| formula | space group | system | method | remark | result |
|---|---|---|---|---|---|
| NiIrCl$_6$ | C2, no. 5 | - | PBE+D3(BJ) | - | DOS near E$_F$ (about ±0.2 eV) 0.639 states/eV per atom; spin polarisation in the vicinity of the Fermi level 82.27 %; largest local spin magnetic moment μ$_{spin}$ 1.134 μB |
| Co$_2$NiMn | I4/mmm, no. 139 | on the lattice of Co2NiAl | revPBE | - | DOS near E$_F$ (about ±0.2 eV) 1.420 states/eV per atom; average electron speed at the Fermi level 2.044 10⁵ m/s; spin polarisation in the vicinity of the Fermi level -35.99 %; largest local spin magnetic moment μ$_{spin}$ 2.959 μB |
| Ti$_2$CN | P4/mmm, no. 123 | +0.8% uniaxial strain along [100] | GFN1-xTB (tight binding) | - | lowest ω$_{opt}$(Γ) (< 0 if imaginary) 227.3 cm^-1 |
| PbAs2Nb2O9 | I4/mmm | - | LDA | doubtful: it includes the strain energy of another functional's geometry | ΔE$_f$ -2.20 eV atom⁻¹ |